DFT results

Compound	Symmetry	System	Theory	Remark	Result	lab value
ZnTe	P6₄22	-1.6% uniaxial strain along [1-100]	r2SCAN	-	lattice constant a 4.249 Å; cell length c 9.765 Å; ρ 6.238 g cm⁻³; nearest-neighbor distance averaged over all atoms 2.680 Å; shortest Zn–X distance (X in the first shell) 2.678 Å; distance from Zn to its farthest first-shell neighbor 2.693 Å	unstrained ZnTe (zincblende, F-43m): density 5.6 g/cm³ (300 K)
Ga₇P₃As₃Sb	R3m	-	HISS+SOC	-	computed energy band gap 0.65 eV	-
V4AuCuC2	P-6m2	-	PET-MAD-S 1.6 (machine-learned potential)	-	C44 65.31 GPa; ν_VRH 0.302; longitudinal sound velocity vl (polycrystalline) 5.640 km/s; isotropic aggregate VS 3.002 km/s; θD from elastic constants 439.4 K	-
Ti2TaWN4	I4/mmm	-	WC	-	average DOS within approximately ±0.2 eV of the Fermi level 0.468 states/eV per atom	-
BaCuZn2	R-3m	-	r2SCAN	-	lattice constant a 4.309 Å; cell length c 17.49 Å; ρ 5.874 g cm⁻³; nearest-neighbor distance averaged over all atoms 2.716 Å	-
Zn₂AuMg	I4̄m2	-	PBEsol	-	ρ 9.318 g cm⁻³; nearest-neighbor distance averaged over all atoms 2.785 Å; lattice constant a 4.052 Å; cell length c 7.643 Å; mean distance between the gold site and the 12 closest atoms 2.812 Å	-
ZrCu3S4	P-43m	-	HSE12s+SOC	doubtful: the average over energy may be far from the value at the Fermi level itself, and can even change the other way	average DOS within approximately ±0.2 eV of the Fermi level 0.880 states/eV per atom	-
Nb₂CuSb₃	P4̄m2	-	PET-OMat-S (machine-learned potential)	-	formation energy from the elements -0.16 eV/atom	-